First-principles data

SrReO3 (C2/m, no. 12) was studied in HSEsol+SOC, where its calculated E_g equals 1.74 eV.

Within GGA-PBEsol, the (110) surface of Nb8Rh (I4/mmm) (20.5 Å film) is found to have a calculated E_g of 0.00 eV.

Within HSE06, the (001) surface of BaPtGa (P213) (13.6 Å film) is found to have a calculated E_g of 0.00 eV.

Within HSE06, a (001)-oriented surface of Na3BrI2 (Immm, no. 71) (13.3 Å film) is found to have a calculated E_g of 4.13 eV.

Within r2SCAN+SOC, a (10-10)-oriented surface of VMoSi (P-62m, no. 189) (5.7 Å film) is found to have a calculated E_g of 0.00 eV.

A (010)-oriented surface of IrPTe (Pmn21, no. 31) (14.7 Å film) was studied in sX-LDA, where its calculated E_g equals 0.00 eV.

MgCd2ZnSe4 (P3m1, no. 156) was studied in HSE06, where its calculated E_g equals 1.92 eV.

Within HSE06, a (100)-oriented surface of CuIn5 (I4/mcm, no. 140) (3.5 Å film) is found to have a calculated E_g of 0.00 eV.

Pb2SnSTe2 (P3m1) was studied in HSE06, where its calculated E_g equals 0.75 eV.

Y3CuZn2 (P4/mmm, no. 123) was studied in vdW-DF3-opt1, where its calculated E_g equals 0.00 eV.

A (10-11)-oriented surface of Fe2O3 (R-3c, no. 167) (5.8 Å film) was studied in r²SCAN, where its calculated E_g equals 0.00 eV. When bulk Fe2O3 (hematite, R-3c) is measured, the band gap is 2.2 eV (direct).

Within GGA-PBEsol, a (110)-oriented surface of TiTa2Nb2 (C2/m, no. 12) (13.0 Å film) is found to have a calculated E_g of 0.00 eV.